DFT results

compound  case  method  remark  Bader net atomic charge on the reacting Al atom, transition state [e]  Bader net atomic charge on the reacting O atom, transition state [e]
H-covered (0001) surface of AlN  reaction H2O(g) + H* → OH* + H2(g) (exchange with a surface group; the molecule's H atom bonds to the surface group's H atom, and the rest of the molecule stays on the surface) at a surface Al atom, H on three top atoms in four, 1.00 nm² cell  r2SCAN+rVV10  the saddle covers only a later part of the step; the saddle may be that of another motion  2.48  -1.45